Calculated properties

At the transition-state theory on RPBE with PBEsol's prefactor level, a lone rhodium adatom at a close-packed Rh(100) step (remark: the same calculation in r2SCAN+rVV10 missed its lab check on barriers; the prefactor is assumed, and may be tenfold off) shows a rate per path of descending the step by exchange (25 °C) of 1.6e-05 s⁻¹, a rate per path of descending the step by exchange (100 °C) of 0.046 s⁻¹, a rate per path of descending the step by exchange (250 °C) of 410 s⁻¹ and a rate per path of descending the step by exchange (400 °C) of 62000 s⁻¹. According to r2SCAN with HSE06 band edges, an arsenic dopant on an oxygen site in ferroelectric orthorhombic zirconium dioxide (on the 4a site with 3 Zr + 1 O neighbours at a mean 2.23 Å) (remark: a further charge may be stable; this method missed its lab check) has a highest stable charge of 5 e and a lowest stable charge of -1 e. At the r²SCAN level, tetragonal P42/nmc HfO₂ co-doped with Y on 12.5% of cation sites and F on 6.25% of anion sites (stress-free, one quasi-random Hf28Y4O60F4 cell) (remark: not checked against measurements; the tetragonal cell is distorted, and is tetragonal only on average) shows a mean optical permittivity of 4.48. At the harmonic transition-state theory on rev-vdW-DF2 level, the reaction Ta(N(CH3)2)3(NH3)* → Ta(N(CH3)2)2(NH3)* + N(CH3)2* on N-terminated ε-TaN(10-11) (remark: this method missed its lab check on barriers) shows a log10 of the forward rate constant in s⁻¹ (200 °C) of 8.6, a log10 of the forward rate constant in s⁻¹ (300 °C) of 9.4, a log10 of the forward rate constant in s⁻¹ (400 °C) of 9.9 and a log10 of the backward rate constant in s⁻¹ (300 °C, per site at unit coverages) of -1.1.